Simulation summary

At the PET-OMat-S+D3(BJ) (machine-learned potential) level, the Bi_Te defect in W2Se3Te (P3m1, trigonal) (on 1 of 4 sublattice sites) shows a ΔE_sub of 1.08 eV.

At the PBEsol level, Hf2TaC3 (C2/m) shows a unit-cell parameter a of 14.03 Å, a lattice constant b of 3.217 Å, a unit-cell edge length c of 6.448 Å, a ρ of 13.46 g cm⁻³, an average nearest-neighbor distance ⟨dNN⟩ of 2.251 Å and an angle β between the conventional lattice vectors a and c of 103.4 °.

According to PBE, TiMoCo2Si2 (Pmn21) has a unit-cell parameter a of 3.590 Å, a lattice constant b of 6.122 Å, a unit-cell edge length c of 6.961 Å, a ρ of 6.900 g cm⁻³, an average nearest-neighbor distance ⟨dNN⟩ of 2.369 Å and a minimum distance between any two atoms of 2.262 Å.

According to PBEsol, the (010) surface of marcasite-type FeSe2 (Pnnm) (11.6 Å film) (remark: doubtful) has a workfunction of 4.98 eV.